DFT results

H dissolved in Pd with a vacancy fraction of 10 ppm at T = 125 °C | PBE with harmonic transition-state theory and trapping | log10 of the permeability in mol m⁻¹ s⁻¹ Pa^(−1/2): -7.894